First-principles data

crystal & space group & system & experiment & theory & remark & result \\
\hline
TiNiCu2 & P4/nmm & - & - & HSE06 hybrid DFT & - & density of states within about 0.2 eV of the Fermi energy 0.357 states/eV per atom; stiffness matrix element C11 176.1 GPa; stiffness matrix element C12 176.7 GPa; stiffness matrix element C13 101.6 GPa; stiffness matrix element C33 254.8 GPa; stiffness matrix element C44 68.62 GPa \\
V6WFe & Amm2 & +1% biaxial strain in the (001) plane & - & HSE06 hybrid DFT & - & density of states within about 0.2 eV of the Fermi energy 0.722 states/eV per atom; energy relative to the unstrained structure 2.426 meV per atom; average in-plane normal stress (+ tensile, − compressive) 2.827 GPa \\
Ti₂TaS₂Se₄ & #8 & -0.5% biaxial strain in the (001) plane & - & HSE06+D3(BJ) & - & density of states within about 0.2 eV of the Fermi energy 0.333 states/eV per atom \\
Ir3Ni2 & I4/mmm & - & - & DFT (PBEsol) & - & density of states within about 0.2 eV of the Fermi energy 1.326 states/eV per atom \\
Ni₄MnY & #216 & - & - & DFT-LDA & - & density of states within about 0.2 eV of the Fermi energy 0.865 states/eV per atom; spin polarization ratio near the Fermi energy -45.63 %; largest local magnetic moment (spin contribution) 3.648 μ_B \\
AlMn & #221 & - & AlMn (τ, P4/mmm): ordered moment = 1.94 μB (for Mn) & r2SCAN meta-GGA & - & density of states within about 0.2 eV of the Fermi energy 0.513 states/eV per atom; mean Fermi velocity ⟨v_F⟩ 5.591 10⁵ m/s; spin polarization ratio near the Fermi energy -38.59 %; largest local magnetic moment (spin contribution) 3.327 μ_B \\
Sn₂Te₃ & #166 & +2.4% biaxial strain in the (0001) plane & - & TM & - & density of states within about 0.2 eV of the Fermi energy 0.530 states/eV per atom \\
In2Ge5 & R-3m & - & - & r2SCAN meta-GGA & doubtful & density of states within about 0.2 eV of the Fermi energy 0.418 states/eV per atom \\
NbPtCu4 & F-43m & +2.4% biaxial strain in the (001) plane & - & SG4 & - & density of states within about 0.2 eV of the Fermi energy 0.601 states/eV per atom; energy relative to the unstrained structure 14.39 meV per atom; average in-plane normal stress (+ tensile, − compressive) 7.585 GPa \\
Zn6SnSiNF & F-43m & - & - & HSE06 hybrid DFT & doubtful & density of states within about 0.2 eV of the Fermi energy 0.214 states/eV per atom \\
Al₂GaPdIr₂Zr₃ & #38 & on the lattice of Ti3Ir2PdGaAl2 & - & DFT-LDA & - & density of states within about 0.2 eV of the Fermi energy 0.465 states/eV per atom \\
YZnPTe & R-3m & - & - & vdW-DF-C09 & - & density of states within about 0.2 eV of the Fermi energy 0.070 states/eV per atom \\
MoWCo4Ni2 & Cmmm & -1.2% biaxial strain in the (010) plane & - & HSE12+SOC & - & density of states within about 0.2 eV of the Fermi energy 0.374 states/eV per atom \\
Al₃Au₅ & #123 & - & - & r2SCAN+SOC & - & density of states within about 0.2 eV of the Fermi energy 0.220 states/eV per atom \\
Ga₄CoIrSc₂ & #38 & +2% biaxial strain in the (001) plane & - & BLYP & doubtful: the average over energy may be far from the value at the Fermi level itself, and can even change the other way & density of states within about 0.2 eV of the Fermi energy 0.674 states/eV per atom \\
GaPdCr₆ & #200 & - & - & AM05 & - & density of states within about 0.2 eV of the Fermi energy 0.947 states/eV per atom \\
TiC & #194 & at 4 GPa & - & BLYP & - & density of states within about 0.2 eV of the Fermi energy 0.264 states/eV per atom; mean Fermi velocity ⟨v_F⟩ 4.026 10⁵ m/s \\
GaNi₆Al & #123 & - & - & DFT-LDA & - & density of states within about 0.2 eV of the Fermi energy 1.075 states/eV per atom; spin polarization ratio near the Fermi energy -23.80 %; largest local magnetic moment (spin contribution) 0.195 μ_B \\
CuCo₂Nb₃ & #123 & - & - & DFT-LDA & - & density of states within about 0.2 eV of the Fermi energy 0.984 states/eV per atom \\
AlRhCo & #216 & - & - & SOGGA & - & density of states within about 0.2 eV of the Fermi energy 0.860 states/eV per atom; mean Fermi velocity ⟨v_F⟩ 3.092 10⁵ m/s; spin polarization ratio near the Fermi energy -59.66 %; largest local magnetic moment (spin contribution) 1.720 μ_B \\
Mg₂CaGe₂ & #139 & - & - & OFR2 & - & density of states within about 0.2 eV of the Fermi energy 0.318 states/eV per atom \\
MgScZr & I4mm & - & - & DFT (PBEsol) & - & density of states within about 0.2 eV of the Fermi energy 0.791 states/eV per atom; mean Fermi velocity ⟨v_F⟩ 2.821 10⁵ m/s; G_H 34.15 GPa; VRH-averaged elastic modulus E 86.38 GPa; stiffness matrix element C11 109.1 GPa; stiffness matrix element C12 32.29 GPa \\
Pt₂WTiSi₄ & #10 & - & - & mBEEF & - & density of states within about 0.2 eV of the Fermi energy 0.381 states/eV per atom \\
CoTi2S4 & C2/m & - & - & DFT-LDA & - & density of states within about 0.2 eV of the Fermi energy 0.607 states/eV per atom \\